Calculated properties

Calculations on the (112̄0) face of IrAl₃ [R3̄m, #166] (film thickness 5.8 Å) with r²SCAN yield a work function of 4.5 eV. Calculations on a neutral missing Nb atom (v_Nb) in Ta₃NbC₄ [I4/mmm, #139] (supercell of 32 atoms) with GGA-PBE yield a D(E) averaged from about 0.4 eV below to about 0.4 eV above EF of 0.311 states/eV per atom. Calculations on the (010) face of CoCuSi₂ [Pmc2₁, #26] (film thickness 11.3 Å) with GGA-PBEsol yield a work function of 4.1 eV. Calculations on a neutral missing Sb atom (v_Sb) (site 3 of 3) in In₃GaAl₂Sb₆ [P4̄m2, #115] (24-atom supercell, referenced to the pure elements) with PW91 (remark: doubtful: it includes the strain energy of another functional's geometry) yield an E_f of 2.0 eV. With GGA-PBEsol, we obtain for an Al-for-Si substitution (Al_Si) (site 3 of 4) in TiPdNi₂Si₄ [Pm, #6] (dopant: Al, 12.5%) an a of 5.738 angstrom, a lattice constant b of 2.915 angstrom, a c-axis lattice parameter of 6.444 angstrom, a mean distance between the dopant and its 10 nearest neighbours of 2.664 angstrom and a volume change per atom of 0.748 %. With GGA-PBE, we obtain for a neutral H interstitial in SiGe [P1] (32-atom cell, Si-rich) (remark: doubtful: it includes the strain energy of another functional's geometry) an E_f of 1.5 eV. Calculations on the (010) face of NbPt₂ [Immm, #71] (film thickness 4.0 Å) with MACE-MPA-0 (machine-learned potential) yield an E_surf of 2.2 J m⁻². Calculations on La₂BiAlO₆ [R3̄, #148] with GGA-PBE yield a D_calc of 7.156 g/cm^3, an average nearest-neighbor distance ⟨dNN⟩ of 2.084 angstrom, an a of 5.958 angstrom, a c-axis lattice parameter of 13.81 angstrom and an average distance from La to its 6 nearest neighbors of 2.504 angstrom. Calculations on HfTi₄N₅ [Immm, #71] with GGA-PBEsol yield a D(E) averaged from about 0.4 eV below to about 0.4 eV above EF of 0.401 states/eV per atom. Calculations on CdHgZnTe₃ [P3m1, #156] with PBE+D3(BJ) yield a conduction-band effective mass of 0.03 mₑ. Calculations on a Sn-for-Sb substitution (Sn_Sb) in Al₃InSb₄ [P4̄3m, #215] (1 out of 16) with MACE-MPA-0 (machine-learned potential) yield a substitution energy E_sub of 0.6 eV. With GGA-PBE, we obtain for the (010) face of PdAuSn₈ [C222, #21] (film thickness 17.4 Å) an E_surf of 0.3 J m⁻². With GGA-PBEsol, we obtain for Ge3Si5 [R3m] an a of 3.910 angstrom and a c-axis lattice parameter of 38.25 angstrom. Calculations on a nanosheet of ScSbSe₂Te [R3m, #160] (1-layer) with HSE yield a computed minimum direct band gap of 0.960 eV. With GGA-PBE, we obtain for a P-for-O substitution (P_O) in TiO₂ (titanium dioxide) [P3₁21, #152] (1 out of 18) a substitution energy E_sub of 5.7 eV. With PBEsol+D3(BJ), we obtain for In₂TeSe [R3m, #160] (remark: doubtful: the gap is so narrow that the bands may be inverted) a conduction-band effective mass of 0.07 mₑ. With PBE+D3(BJ), we obtain for a neutral P vacancy in CdZnP2S6 [C2] (30-atom cell, from the pure elements) an E_f of 2.7 eV. Calculations on Al₂PSb [R3m, #160] with GGA-PBEsol yield an atomic volume of 25 Å3/atom. Calculations on a Ga-for-Ge substitution (Ga_Ge) (3-fold site) in Pd₆Ge₂Si [P6̄, #174] (dopant: Ga, 25%) with PBE+rVV10L yield a D(E) averaged from about 0.4 eV below to about 0.4 eV above EF of 0.278 states/eV per atom. Calculations on V substituting for Hf in Li6Hf2O7 [C2/c] (1 in 4) with GGA-PBE yield an a of 10.33 angstrom, a lattice constant b of 5.905 angstrom, a c-axis lattice parameter of 10.02 angstrom, a mean distance between the dopant and its 6 nearest neighbours of 1.992 angstrom and a volume change per atom of -3.686 %. With GGA-PBE, we obtain for the (110) face of TiNiCu [I4mm, #107] (film thickness 10.8 Å) a work function of 4.3 eV. Calculations on the (112̄0) face of CdHgSSe [R3m, #160] (film thickness 4.2 Å) with PBE+D3 (remark: doubtful: it includes the strain energy of another functional's geometry) yield an E_surf of 0.3 J m⁻². Calculations on a neutral S vacancy in PbS [P63mc] (36-atom cell, Pb-rich) with vdW-DF-C09 (remark: doubtful: this method may have relaxed the cell to another structure than the given one) yield an E_f of 0.8 eV. Calculations on Zr₃Ti [Imm2, #44] with GGA-PBE yield a D(E) averaged from about 0.4 eV below to about 0.4 eV above EF of 1.246 states/eV per atom, a free-carrier plasma energy averaged over all directions of 3.606 eV, an orientation-averaged ρλ product of 13.37 10⁻¹⁶ Ω m² and a ΔH_mix from the P63/mmc end members Zr and Ti of 41.95 meV/atom.